First-principles data

Si(111) with a monolayer of H (one on each outermost Si atom), etch step (*Si)3Si(OH) + HF(g) → (*Si)2SiF(OH) + *SiH (HF breaking the Si-Si back bond), supercell cross-section 1.15 nm² by HSE06-D3(BJ)//r2SCAN+rVV10 with a ωB97M-V cluster correction (remark: not checked against measurements) => adsorption energy before reaction (negative if bound) -0.41 eV, reaction energy (from the separated reactants to the product) -0.58 eV
clean Si(001)-(2×1) with one top-layer Ge neighbour that is not bonded to the reaction site, at the nearest like site, reaction Si2H6(g) → Si2H5* + H* (dissociative adsorption) at the two atoms of one dimer (bare Si and bare Si), periodic surface cell, 2.36 nm² by r2SCAN+rVV10 (remark: not checked against measurements) => adsorption energy before reaction (negative if bound) -0.63 eV, reaction energy (from the separated reactants to the product) -2.51 eV
OH-covered amorphous SiO2 (4.1 nm⁻²), etch step (*O)SiF3 + HF(g) → *OH + SiF4(g) (HF breaking the last Si-O back bond, with a neighbouring group of the surface as the proton's relay; once the site has reacted with 1 HF), reactant-state bonds at one Si centre: r(Si–F) = 1.56/1.57/1.57 Å, r(Si–O) = 1.59 Å, cell area = 1.45 nm² by HSE06-D3(BJ)//r2SCAN+rVV10 (remark: not checked against measurements; one patch of a glass that a learned potential made; one site of one small amorphous model; the surface is metastable, as it has a lower form) => adsorption energy before reaction (negative if bound) -0.72 eV, reaction energy (from the separated reactants to the separated products) 0.09 eV, reaction energy (from the separated reactants to the separated products, at the best site found) -0.12 eV, reaction energy (from the separated reactants to the adsorbed products, before desorption) -0.26 eV